First-principles data

antiperovskite Fe₃CuN; DFT (r2SCAN); largest atomic magnetic moment 2.51 Bohr magnetons; magnetisation μ0M 1.72 T; abs(P(EF)) 74 %; ferromagnetic stabilization energy relative to the lowest competing magnetic order 21.4 meV per magnetic atom; vs experiment: Fe3CuN (Pm-3m): saturation magnetisation 1.6992 T (300 K, 10 nm thick polycrystalline film)
MgZn5O6 (Cm), carriers: electrons; a thermal average over PBEsol's bands (fitted to HSE06's); electron conductivity effective mass (HSE06) 0.281 mₑ